crystal & space group & case & method & result \\
\hline
CsInBr3 & R-3 & - & r²SCAN & electron effective mass m* 0.28 m0 \\
trigonal Li2TeF6 & P312, No. 149 & - & HSE06 & mass density 3.852 g/cm^3; ⟨d_NN⟩ 2.064 Å \\
tetragonal ordered Zr0.2Ti0.8N & I4/mmm, No. 139 & - & PBEsol & bulk elastic modulus 285 GPa \\
tetragonal ordered Ge0.9Sn0.1 & I-4, No. 82 & -1.6% biaxial strain in the (001) plane & GFN1-xTB (tight binding) & mean atomic volume 24.5 Å^3/atom \\
VMo2Si3C6 & P3m1 & +2% uniaxial strain along [1-100] & mBEEF & N(E) within ~0.4 eV of E_F 0.296 states/eV per atom; energy difference ΔE with respect to the unstrained lattice 4.060 meV/atom; tension-positive uniaxial stress 5.848 GPa \\
monoclinic HfCrIr2 & P2/m, No. 10 & - & r²SCAN & N(E) within ~0.2 eV of E_F 0.726 states/eV per atom \\
UBi2O6 & P-3m1 & - & r²SCAN & static dielectric constant κ 46.1 \\
Zn4AlGaO7 & P63/mmc & - & PBEsol & mean atomic volume 11.0 Å^3/atom \\
trigonal PbCa2CuSi2O8 & P-3m1, No. 164 & - & r²SCAN & reflectance at 589 nm 11.87 %; index of refraction n for 589 nm light 2.036; extinction coefficient κ (λ = 589 nm) 0.151; index of refraction n for 193 nm light 2.421; extinction coefficient κ (λ = 193 nm) 0.672 \\
orthorhombic AlOBr & Pmmn, No. 59 & - & LDA & calculated energy gap 3.91 eV \\
Zr3NbAl2C2 & P3m1 & -1% biaxial strain in the (0001) plane & r²SCAN & lattice constant a 3.225 Å; unit cell dimension c 14.52 Å; mass density 5.642 g/cm^3; ⟨d_NN⟩ 2.431 Å; min. C–1NN distance 2.210 Å; distance from carbon to the furthest atom in its first coordination sphere 2.286 Å \\
Ta8Co & I4/mmm & -3% biaxial strain in the (001) plane & r²SCAN & N(E) within ~0.2 eV of E_F 0.799 states/eV per atom; energy difference ΔE with respect to the unstrained lattice 30.31 meV/atom; direction-averaged in-plane stress σ_ip (positive for tension) -9.917 GPa \\